Calculated properties

| crystal | symmetry | system | functional | remark | result |
|---|---|---|---|---|---|
| ZnGeO<sub>3</sub> ilmenite | - | indium substitutional on zinc (In<sub>Zn</sub>), on 1 of 8 sublattice sites | PBE | - | a-axis lattice constant 5.091 Å; c lattice constant 14.27 Å; avg. dopant–NN distance (3 neighbors) 2.131 Å; volumetric strain based on volume per atom 3.185 % |
| rhombohedral Li<sub>4</sub>Ag<sub>2</sub>InBi | R3m, no. 160 | (11-20) surface, thickness t = 7.0 Å | RPBE | - | D(E) averaged from about 0.2 eV below to about 0.2 eV above E<sub>F</sub> 0.281 states/eV per atom |
| CuPt-type In<sub>0.5</sub>Ga<sub>0.5</sub>P | - | (11-20) surface, thickness t = 4.0 Å | LDA | doubtful: it includes the strain energy of another functional's geometry | specific surface energy 0.68 J/m2 |
| triclinic Ga<sub>4</sub>ScAl<sub>3</sub>O<sub>12</sub> | P1, no. 1 | - | PBEsol | - | electron effective mass m* 0.33 m_e |
| FeCoB2 | Pmn21 | (100) surface, 6.0 Å film | PBE | - | mean NN distance 1.926 Å; film thickness (nucleus to nucleus) 4.402 Å; smallest interatomic separation 1.770 Å |
| Zr2GaSb | Amm2 | (010) surface, 3.9 Å film | PBEsol | - | specific surface energy 1.80 J/m2 |
| monoclinic BiSb<sub>3</sub>Se<sub>2</sub>Te<sub>4</sub> | Cm, no. 8 | 2D slab, 1 ML | PET-OMat-S+D3(BJ) (machine-learned potential) | - | cleaving energy 0.39 J/m2 |
| tetragonal Sc<sub>2</sub>GaAlN<sub>4</sub> | P4/mmm, no. 123 | (110) surface, thickness t = 4.3 Å | MACE-MPA-0 (machine-learned potential) | - | specific surface energy 0.89 J/m2 |
| monoclinic ordered SnS<sub>1.5</sub>Se<sub>0.5</sub> | Cm, no. 8 | 2D slab, 2 monolayers | HSE06@PBE | doubtful | ionisation energy 6.62 eV |
| TiSn2S6 | C2/m | sheet, 1 layer | r²SCAN+D3(BJ) | - | heat of formation -0.79 eV/atom |
| rhombohedral SrAg<sub>4</sub>Sb<sub>2</sub> | R-3m, no. 166 | selenium substitutional on antimony (Se<sub>Sb</sub>), on 1 of 8 sublattice sites | r2SCAN | - | substitution energy E<sub>sub</sub> -0.43 eV |
| Al6TeS2Se3 | - | sheet | HSE06+D3(BJ) | doubtful | CBM depth below vacuum 3.61 eV |
| monoclinic W<sub>3</sub>S<sub>4</sub>Se<sub>2</sub> | Cm, no. 8 | 2D slab, 4 monolayers | PBE+D3(BJ) | - | cleaving energy 0.62 J/m2 |
| trigonal PtSeTe | P3m1, no. 156 | antimony substitutional on tellurium (Sb<sub>Te</sub>), 25% Sb doping | LDA | - | D(E) averaged from about 0.4 eV below to about 0.4 eV above E<sub>F</sub> 0.280 states/eV per atom |
| rhombohedral MoAsF | R3m, no. 160 | 2D slab, 2 monolayers | LDA | doubtful | ionisation energy 6.04 eV |
| In2Sb2S3Te3 | Cm | sheet, 2 layers | PBE0@PBE | - | theoretical minimum direct band gap 1.159 eV |